Simulation summary

1. Si at the coincidence interface of Mo(001) with TiN(001), one solute atom per 0.79 nm², matched at 8:9 surface cells, rotated by 45°, TiN strained by -0.7% and -0.7%: RPBE (remark: not checked against measurements; an idealized interface, with no sites tried inside the TiN) solute binding energy at the most stable site relative to a substitutional site in bulk Mo, negative if bound -1.73 eV
2. gas-phase NH2⁺ formation via e⁻ + CoCl2(NH2) → CoCl2 + NH2⁺ + 2e⁻: PBE0-D3(BJ)//ωB97X-D3(BJ) (remark: not checked against measurements) thermochemical threshold at 0 K 12.59 eV
3. tungstenite (WS2) (space group P63/mmc, hexagonal), As atom occupying a W lattice site: DD-RSH-CAM minimum As–S interatomic distance in charge state 0 2.38 Å, As off-site displacement, q = 0 0.39 Å, minimum As–S interatomic distance in charge state -1 2.37 Å, As off-site displacement, q = -1 0.38 Å
4. wurtzite Al0.75Sc0.25N with Mg on 8.33% of the cation sites and Ti on 8.33% of the cation sites, stress-free, one quasi-random Al28Sc12Ti4Mg4N48 cell: r²SCAN+rVV10 mean Bader charge on Al atoms 2.49 e, mean Bader charge on Ti atoms 2.04 e, mean Bader charge on Sc atoms 1.89 e, mean Bader charge on Mg atoms 1.70 e, mean Bader charge on N atoms -2.24 e
5. CH3NC(CH3)NCH2* on Ni/Si-terminated NiSi(111): RPBE//rev-vdW-DF2 (remark: the same calculation in rev-vdW-DF2 missed its lab check) ΔE_ads (negative for stable adsorption) -1.87 eV, formation energy taking CH4(g), NH3(g) and H2(g) as reference states 4.92 eV
6. gas-phase ion-pair formation e⁻ + SiCpH → SiH⁺ + Cp⁻ + e⁻: CCSD(T)//ωB97X-D3(BJ) (remark: not checked against measurements) thermochemical threshold at 0 K 9.18 eV
7. OH-terminated α-cristobalite SiO2(101) bearing 4.9 single Si–OH groups per square nanometer, C atom (in C6H19GaN3; bonded to 3 H and N; C-N 1.44 Å; one of 4 alike) of reacted Ga(NMe2)3 (turned into C6H19GaN3 (with H from the slab, on O)), at a coverage of 0.61/nm²: HSE06 ΔSCF on r²SCAN+rVV10 geometries (remark: not checked against measurements; other products may be lower) core-level C 1s binding-energy shift (relative to C bonded to 3 H and N in gaseous Ga(NMe2)3) 0.31 eV
8. gaseous InF2Br, name: bromodifluoroindium: binary-encounter-Bethe (BEB) theory on Hartree-Fock orbitals with an ωB97M-V threshold (remark: not checked against measurements) total electron-impact ionization cross section at 12 eV 0.0845 Å², total electron-impact ionization cross section at 15 eV 0.883 Å², total electron-impact ionization cross section at 20 eV 2.58 Å², total electron-impact ionization cross section at 30 eV 5.16 Å², total electron-impact ionization cross section at 50 eV 7.73 Å², total electron-impact ionization cross section at 70 eV 8.58 Å²
9. ferroelectric orthorhombic ZrO2, Si interstitial: hybrid DFT (HSE06) (remark: a lower state may be missing; a charge may not be stable; the host's gap may be too narrow; this method missed its lab check) trap level E_t − E_v (2+/+) 4.29 eV, trap depth E_c − E_t (2+/+) 1.24 eV, trap level E_t − E_v (+/0) 4.35 eV, trap depth E_c − E_t (+/0) 1.18 eV
10. IrTe2 (space group C2), r2SCAN structure, axes b < a < c: PBEsol + Boltzmann transport with a constant mean free path (remark: not checked against measurements; without dispersion, so weakly bound layers or chains may lie too far apart) transverse Lorentz-force magnetoresistance Δρ/ρ (mean over three axes, B × MFP = 100 T nm) 4.0 %, transverse Lorentz-force magnetoresistance Δρ/ρ (mean over three axes, B × MFP = 1000 T nm) 150 %, three-axis-averaged longitudinal orbital magnetoresistance at Bλ = 100 T·nm 2.4 %, three-axis-averaged longitudinal orbital magnetoresistance at Bλ = 1000 T·nm 41 %
11. Me2AlCl on H-terminated Ge(111) (one H per top-layer Ge atom), molecular adsorption, coverage 0.80 nm⁻²: r²SCAN+rVV10 net QTAIM charge of the adsorbate 0.00 e, ΔE_vac on adsorption 0.41 eV
12. gas-phase dissociative ionization e⁻ + InMe3(PMe3) → InMe3 + PMe3⁺ + 2 e⁻: PBE0-D3(BJ)//ωB97X-D3(BJ) (remark: not checked against measurements) thermochemical threshold at 0 K 8.36 eV